{"compound": "Si–Cl bond scission by OH⁻(aq) in the Si(SiH3)3–Cl cluster representing a halogen-etched Si surface", "system": "2 further explicit waters, etchant at 1 mol/L, direct path with no adduct", "method": "r2SCAN-D4/SMD//B3LYP-D4", "remark": "this method missed its lab check; rough, as its top isn't a saddle", "effective activation Gibbs energy at 25 °C (maximum rise above the lowest preceding minimum, reactants included) [kJ/mol]": 33.7, "log10(k_Eyring/s⁻¹) per bond at 25 °C with 1 mol/L etchant": 6.9}
{"compound": "cleavage of the Ge–Ge bond in the Ge cluster model Ge(OH)2F-GeH3 by aqueous HF2⁻", "system": "3 further explicit waters, etchant at 1 mol/L, associative path", "method": "PBE0-D3(BJ)/SMD//B3LYP-D4", "remark": "this method missed its lab check; B3LYP-D4 and ωB97M-V disagree, so the saddle may be misplaced; ωB97M-V's barriers for Ge and SiGe are far above those from measured etch rates", "effective activation Gibbs energy at 25 °C (maximum rise above the lowest preceding minimum, reactants included) [kJ/mol]": 140.8, "log10(k_Eyring/s⁻¹) per bond at 25 °C with 1 mol/L etchant": -11.9}
{"compound": "the aqueous oxidation of the Ge-Si bond of Ge(SiH3)2(OH)-SiH3 (a cluster model of SiGe) by H2O2", "system": "3 further explicit waters, etchant at 1 mol/L, a second alternative to the lowest path found, multistep oxidation", "method": "ωB97M-V/SMD//B3LYP-D4", "remark": "this method missed its lab check; ωB97M-V's barriers for Ge and SiGe are far above those from measured etch rates", "effective activation Gibbs energy at 25 °C (maximum rise above the lowest preceding minimum, reactants included) [kJ/mol]": 93.2}
{"compound": "Si–O bond cleavage in Si(OSiH3)(OH)2-OH (a cluster model of SiO2) by H2F3⁻ in aqueous solution", "system": "3 further explicit waters, etchant at 1 mol/L, an alternative to the lowest path found, associative path", "method": "ωB97M-V/C-PCM//B3LYP-D4", "remark": "this method missed its lab check", "effective activation Gibbs energy at 25 °C (maximum rise above the lowest preceding minimum, reactants included) [kJ/mol]": 52.2}
{"compound": "aqueous F⁻ attack on the Si-H bond of SiH2(SiH3)-H, a cluster model of silicon, in the presence of NH4⁺", "system": "3 further explicit waters, etchant at 1 mol/L, its parts already together, associative path", "method": "r2SCAN-D4/SMD//B3LYP-D4", "remark": "this method missed its lab check", "effective activation Gibbs energy at 25 °C (maximum rise above the lowest preceding minimum, reactants included) [kJ/mol]": 79.4, "common logarithm of the transition-state theory (TST) rate per bond per second with 1 molar pre-associated etchant at 25 °C": -1.1}
{"compound": "Si(GeH3)(SiH3)(OH)–GeH3 + H2O (aqueous Si–Ge cleavage, SiGe cluster model)", "system": "3 further explicit waters, in pure water, direct path with no adduct", "method": "LC-ωPBE-D3(BJ)/SMD//B3LYP-D4", "remark": "this method missed its lab check; ωB97M-V's barriers for Ge and SiGe are far above those from measured etch rates", "effective activation Gibbs energy at 25 °C (maximum rise above the lowest preceding minimum, reactants included) [kJ/mol]": 99.9, "log10 of the reaction rate per bond in 1/s from the Eyring equation for pure water at 25 °C": -4.7}
{"compound": "HF attack with H3O⁺ on the Ge-Ge bond of Ge(OH)3-GeH3 in aqueous solution (germanium cluster model)", "system": "3 further explicit waters, etchant at 1 mol/L, its parts already together, associative path", "method": "ωB97M-V/C-PCM//B3LYP-D4", "remark": "this method missed its lab check; ωB97M-V's barriers for Ge and SiGe are far above those from measured etch rates", "effective activation Gibbs energy at 25 °C (maximum rise above the lowest preceding minimum, reactants included) [kJ/mol]": 206.3, "common logarithm of the transition-state theory (TST) rate per bond per second with 1 molar pre-associated etchant at 25 °C": -23.3}
{"compound": "Ge–O bond cleavage in the germanium silicate cluster model GeF3–OSi(OH)3 by HF with H3O⁺ in aqueous solution", "system": "3 further explicit waters, etchant at 1 mol/L, its parts already together, a second alternative to the lowest path found, associative path", "method": "ωB97M-V/SMD//B3LYP-D4", "remark": "this method missed its lab check; rough, as a constrained structure stands in for a saddle", "effective activation Gibbs energy at 25 °C (maximum rise above the lowest preceding minimum, reactants included) [kJ/mol]": 40.1}
{"compound": "Si(OH)3–CH3 + HF (aqueous Si–C cleavage, low-k organosilicate cluster model)", "system": "6 further explicit waters, etchant at 1 mol/L, associative path", "method": "PBE0-D3(BJ)/SMD//B3LYP-D4", "remark": "this method missed its lab check", "effective activation Gibbs energy at 25 °C (maximum rise above the lowest preceding minimum, reactants included) [kJ/mol]": 168.1, "log10(k_Eyring/s⁻¹) per bond at 25 °C with 1 mol/L etchant": -16.7}
{"compound": "oxidative attack of the ClO⁻ ion in water on the Si–Si bond of SiHF-Si at a (100)-type edge of the hydrogen-terminated Si10 cage model of silicon", "system": "3 further explicit waters, etchant at 1 mol/L, multistep oxidation", "method": "LC-ωPBE-D3(BJ)/SMD//B3LYP-D4", "remark": "this method missed its lab check; only the oxidant's O transfer was searched, and its Cl transfer may be much faster", "effective activation Gibbs energy at 25 °C (maximum rise above the lowest preceding minimum, reactants included) [kJ/mol]": 48.4, "log10(k_Eyring/s⁻¹) per bond at 25 °C with 1 mol/L etchant": 4.3}
{"compound": "wet-etch step in which H3PO4 in water breaks the Si-O bond of the SiO2 cluster model Si(OSiH3)2(OCH3)-OSiH3", "system": "3 further explicit waters, etchant at 1 mol/L, an alternative to the lowest path found, associative path", "method": "ωB97M-V/C-PCM//B3LYP-D4", "remark": "this method missed its lab check", "effective activation Gibbs energy at 25 °C (maximum rise above the lowest preceding minimum, reactants included) [kJ/mol]": 71.9}
{"compound": "Si–N bond cleavage in Si(NH2)F2-N(SiH3)2 (a silicon nitride cluster model) by OH⁻ with N(CH3)4⁺ in aqueous solution", "system": "3 further explicit waters, etchant at 1 mol/L, its parts already together, associative path", "method": "r2SCAN-D4/SMD//B3LYP-D4", "remark": "this method missed its lab check; ωB97M-V's Si-N barriers are far below those from measured etch rates", "effective activation Gibbs energy at 25 °C (maximum rise above the lowest preceding minimum, reactants included) [kJ/mol]": 59.0, "common logarithm of the transition-state theory (TST) rate per bond per second with 1 molar pre-associated etchant at 25 °C": 2.5}
{"compound": "the aqueous cleavage of the Si-O bond of SiH(GeH3)2-OH (a cluster model of SiGe) by H3PO4", "system": "3 further explicit waters, etchant at 1 mol/L, direct path with no adduct", "method": "LC-ωPBE-D3(BJ)/SMD//B3LYP-D4", "remark": "this method missed its lab check", "effective activation Gibbs energy at 25 °C (maximum rise above the lowest preceding minimum, reactants included) [kJ/mol]": 53.3, "log10(k_Eyring/s⁻¹) per bond at 25 °C with 1 mol/L etchant": 3.4}
{"compound": "Ge–O bond cleavage in Ge(OH)-OGeOH (a cluster model of GeO) by HF2⁻ in aqueous solution", "system": "3 further explicit waters, etchant at 1 mol/L, an alternative to the lowest path found, associative path", "method": "LC-ωPBE-D3(BJ)/SMD//B3LYP-D4", "remark": "this method missed its lab check; rough, as a constrained structure stands in for a saddle", "effective activation Gibbs energy at 25 °C (maximum rise above the lowest preceding minimum, reactants included) [kJ/mol]": 64.5}
{"compound": "aqueous-phase Si-N cleavage by HF + H3PO4 in Si(NHSiH3)(OH)2-NHSiH3 (SiN cluster model)", "system": "3 further explicit waters, etchant at 1 mol/L, its parts already together, associative path", "method": "ωB97M-V/C-PCM//B3LYP-D4", "remark": "this method missed its lab check; ωB97M-V's Si-N barriers are far below those from measured etch rates", "effective activation Gibbs energy at 25 °C (maximum rise above the lowest preceding minimum, reactants included) [kJ/mol]": 38.9, "common logarithm of the transition-state theory (TST) rate per bond per second with 1 molar pre-associated etchant at 25 °C": 6.0}
{"compound": "Si(OSiH3)(OH)2–OSiH3 + H2O (aqueous Si–O cleavage, SiO2 cluster model)", "system": "6 further explicit waters, in pure water, associative path", "method": "LC-ωPBE-D3(BJ)/SMD//B3LYP-D4", "remark": "this method missed its lab check", "effective activation Gibbs energy at 25 °C (maximum rise above the lowest preceding minimum, reactants included) [kJ/mol]": 74.3, "log10 of the reaction rate per bond in 1/s from the Eyring equation for pure water at 25 °C": -0.2}